DFT results

* ZrBr₂I₂ in P1̄, no. 2, Ta at the Zr position, 1 in every 6 substituted: LDA M_tot per cell 0.999 μB, highest spin magnetic moment among all atomic sites 0.607 μB
* γ-indium monoselenide in R3m, no. 160, Rh at the Se position (site 2 of 2), 1 in every 14 substituted: r2SCAN+D3(BJ) a 4.032 Å, c-axis length 23.98 Å, average bond length at the dopant site (3 nearest neighbors) 2.587 Å, volume change per atom -5.084 %
* Cr₄Ni in Fmmm, no. 69: r²SCAN volume per atom 11.1 Å3/atom
* LaRh2Cu4 in I4/mmm, Zr substituting for La, 1 in 4: PBEsol mean density of states in a window of roughly ±0.4 eV centred on EF 0.771 states/eV per atom
* Mg2Ga4SnGeN8 in Amm2: DD-RSH-CAM calculated VBM–CBM gap 2.32 eV
* AgBi₃S₅ in C2/m, no. 12, Cd at the Bi position (site 1 of 3), 1 in every 18 substituted: HSE06 (remark: doubtful: it includes the strain energy of another functional's geometry) energy of substitution 0.21 eV
* Al2Se5 in C2/m, neutral Se vacancy (3-fold site), 42-atom cell, Se-rich: PET-OMat-S+D3(BJ) (machine-learned potential) (remark: doubtful: the cell's symmetry or starting geometry may have kept it from a lower structure) formation energy 3.29 eV
* TiAl₂ in I4₁/amd, no. 141, Co at the Al position (next to 8 Al and 4 Ti), 1 in every 16 substituted: SOGGA mean density of states in a window of roughly ±0.4 eV centred on EF 0.539 states/eV per atom
* MnFe₃N₄ in I4̄2m, no. 121, neutral Mn on the Fe site (site 2 of 2), simulation box of 32 atoms: PBEsol+DMFT max. long-lived d moment (PM state) 1.840 μB, max. d-shell μ_inst 2.588 μB
* tungsten, substitutional Cd impurity, 1 in every 32 substituted: MACE-MPA-0 (machine-learned potential) energy of substitution 2.38 eV
* Cd₅ZnSe₅Te in Pmm2, no. 25, Ga at the Cd position (site 5 of 5), 1 in every 10 substituted: r²SCAN a 4.315 Å, cell parameter along the b axis 4.343 Å, c-axis length 18.35 Å, average bond length at the dopant site (4 nearest neighbors) 2.555 Å, volume change per atom -0.415 %
* SnGe₁₁Si₄ in P1, no. 1: PBEsol a 3.993 Å, cell parameter along the b axis 6.920 Å, c-axis length 13.72 Å
* lanthanum diselenide in C2/m, no. 12, As at the Se position (next to 4 La and 1 Se), 1 in every 16 substituted: PBEsol0 calculated E_LUMO − E_HOMO 1.067 eV, M_tot per cell 1 μB, highest spin magnetic moment among all atomic sites 0.320 μB
* Sr₂IrGa₂ in C2/m, no. 12, neutral Sr vacancy (next to 5 Ga and 3 Ir), simulation box of 30 atoms: r2SCAN+SOC mean density of states in a window of roughly ±0.4 eV centred on EF 0.635 states/eV per atom
* γ-Ba₄Ta₂O₉ in P6₃/m, no. 176: TASK calculated widest band gap in the vicinity of the Fermi level 5.492 eV, calculated E_LUMO − E_HOMO 5.492 eV
* CoAl3 in P63/mmc, (0001) surface, 15.0 Å film: PET-OMat-S (machine-learned potential) surface energy 1.29 J/m2
* Ti₂NbRu₆Al₃ in C2/m, no. 12, neutral Al vacancy (site 2 of 2), simulation box of 24 atoms: HSE06 mean density of states in a window of roughly ±0.4 eV centred on EF 0.569 states/eV per atom
* (010) Pb₂CdSSe₂ surface in Imm2, no. 44, 8.9-Å-thick slab: r²SCAN electron affinity (EA) 3.42 eV
* BaCaCdSb2 in Cmc21, neutral Sb-on-Cd antisite, 30-atom cell: r²SCAN M_tot per cell 1 μB, highest spin magnetic moment among all atomic sites 0.203 μB
* (001) Ta₁₀W surface in C2/m, no. 12, 6.2-Å-thick slab: HSE03 calculated VBM–CBM gap 0.00 eV
* BeZnCuGaSe4 in I-4: TASK electron band mass 0.21 m₀
* Cd4Zn2Se5Te in P3m1, neutral Zn-on-Cd antisite (site 3 of 4), 36-atom cell, from the pure elements: mBEEF (remark: doubtful: it includes the strain energy of another functional's geometry) formation energy -0.19 eV
* Zr₃PdPtNiAl₃ in P6̄, no. 174: MACE-MPA-0 (machine-learned potential) formation energy per atom -0.83 eV atom⁻¹
* MnVSb2O8 in Cmmm: SevenNet-l3i5 (machine-learned potential) lowest q = 0 optical phonon frequency ν_opt (minus sign if imaginary) 118.0 cm-1
* AuGa5Te8 in C2, Br substituting for Te (site 2 of 4), 1 in 16: PBEsol (remark: doubtful) energy of substitution -0.17 eV
* Y3Te2S2 in P-1, neutral Y vacancy (next to 4 S and 2 Te), 35-atom cell: PBEsol (remark: doubtful: it relaxed to a cell whose proportions differ from the given one's by over 8%) mean density of states in a window of roughly ±0.4 eV centred on EF 0.179 states/eV per atom
* LaSeO₃F in P2₁/m, no. 11: PBEsol lowest q = 0 optical phonon frequency ν_opt (minus sign if imaginary) 36.44 cm-1
* (112̄0) Hf₄AuSnN₂ surface in P6̄m2, no. 187, 6.5-Å-thick slab: r2SCAN+SOC mean density of states in a window of roughly ±0.2 eV centred on EF 0.532 states/eV per atom
* PtNi₂CuRu₄ in P4mm, no. 99: PBEsol volume per atom 12.6 Å3/atom
* Ge₈SSe₆Te in P1, no. 1: HSE06 calculated widest band gap in the vicinity of the Fermi level 0.559 eV, calculated E_LUMO − E_HOMO 0.559 eV
* Ca₄ZnO₅ in I4, no. 79: HSE06 formation energy per atom -2.64 eV atom⁻¹
* SrMgGaGe₂ in I4̄m2, no. 119: PBEsol volume per atom 22.0 Å3/atom